Calculated properties

## orthorhombic GeSeS (I2<sub>1</sub>2<sub>1</sub>2<sub>1</sub>)
PET-OMat-S (machine-learned potential) results
energy of formation: -0.29 eV/atom